Simulation summary

r²SCAN predicts that Br2 Cl4 K1 Mo1 Rb1 in C2, monoclinic (+1.2% uniaxial deformation along [001]) has a net moment of 0.22 μB/atom.